Calculated properties

perovskite-type CaTiO3 with 2 Nd and 1 vacancy, both on the Ca sublattice, per 8 formula units, lowest-energy configuration found, zero stress, Pmm2, pseudocubic axes a ≤ b ≤ c; DFT (LDA) (remark: the same calculation in r2SCAN+rVV10 missed its lab check; the perovskite cell's tilts and polarity may come from its cation order; the cell is polar, so this may be a frozen ferroelectric's response); soft TO mode frequency for E ∥ a 43 1/cm; soft-mode frequency ωs in the b direction 119 1/cm; soft phonon frequency for polarization along c 89 1/cm; soft-mode fraction of the ionic dielectric constant along a 0.44; relative contribution of the soft mode to the lattice dielectric constant along b 0.19; fraction of the c-axis ionic permittivity due to the soft mode 0.37